DFT results

## Ni₂Al₅ (space group C2/c, #15)
GGA-PBEsol results
bulk modulus: 118 GPa

## BaPdAg₂Ga₄ (space group R3̄m, #166)
GGA-PBEsol results
lowest optical phonon at the zone centre (negative if imaginary): 48.23 cm⁻¹

## (101̄1)-oriented Fe₂Ir₃ surface (space group R3̄m, #166), 6.9 Å film
PET-OMat-S (machine-learned potential) results
surface energy: 2.52 J/m2

## (010)-oriented La₂C₂O surface (space group C2/c, #15), 6.4 Å film
r²SCAN results
work function: 2.02 eV

## Sr2ZnO3 (space group C2/c), (001) surface, 17.7 Å film
HSE06 results
ionization potential: 5.38 eV

## TaSi2 (space group P3212), In substituting for Si, 1 in 18
r²SCAN results
density of states within about 0.4 eV of the Fermi level: 0.275 states/eV per atom

## CsRbAg₂HfSe₄ (space group P2, #3), tantalum dopant on a hafnium site (TaHf), 1 in 4
PBEsol+SOC results
remark: doubtful: the moment doesn't fit the electron count, so bands are partly filled on this k-mesh
net spin moment of the cell: 0.589 μB
largest spin moment on one atom: 0.260 μB
largest orbital moment on one atom, in size: 0.009 μB

## Nb₂MoRu (space group Fm3̄m, #225), iron dopant on a molybdenum site (FeMo), 1 in 8
rMS-RPBEl results
density of states within about 0.4 eV of the Fermi level: 0.512 states/eV per atom
spin polarisation near the Fermi level: 4.15 %
net spin moment of the cell: 1.843 μB
largest spin moment on one atom: 2.045 μB

## Ba5NbN4F2 (space group Amm2), C substituting for N (4-fold site), 1 in 16
MACE-MPA-0 (machine-learned potential) results
substitution energy: 2.69 eV

## Cr₅B₆ (space group Cmmm, #65), nickel dopant on a chromium site (NiCr) (site 2 of 3), 1 in 20
GGA-PBEsol results
substitution energy: 0.92 eV

## Mg₁₄GaSn (space group P6̄m2, #187), neutral nitrogen interstitial (Nᵢ), 32-atom cell
LDA results
density of states within about 0.4 eV of the Fermi level: 0.368 states/eV per atom

## MgMnBi₂S₄Cl₂ (space group C2/m, #12)
BEEF-vdW results
remark: not the ground state
calculated widest gap near the Fermi level: 1.126 eV
calculated gap between filled and empty levels: 1.126 eV

## Au3GeSb (space group P-1)
PBEsol+D3(BJ) results
density of states within about 0.2 eV of the Fermi level: 0.327 states/eV per atom

## V₆RhSi (space group Pm3̄, #200), arsenic dopant on a silicon site (As_{Si}), 1 in 4
GGA-PBEsol results
density of states within about 0.4 eV of the Fermi level: 1.146 states/eV per atom

## PtNiAl₃ (space group P3m1, #156), lead dopant on a platinum site (PbPt) (site 2 of 3), 1 in 12
HSE06 results
density of states within about 0.4 eV of the Fermi level: 0.178 states/eV per atom

## (100)-oriented SrAg₂GaGe surface (space group I4mm, #107), 9.0 Å film
HSE06 results
remark: doubtful: it includes the strain energy of another functional's geometry
surface energy: 0.84 J/m2